Simulation summary

When a C dangling bond (backed by three C, a C on a Si site of the top layer) with Sb in place of the C near the interface of SiO2 on the polar faces of 4H-SiC (model 4) (1.1 Å into the 4H-SiC from interface 1, the Si face, (0001), of 4H-SiC against SiO2) is calculated with HISS (remark: one site in one model; shallow levels aren't counted), the stable charge state q at E_F = E_V (4H-SiC) is 1 e and the stable charge state for E_F at the 4H-SiC conduction band minimum is 0.00 e.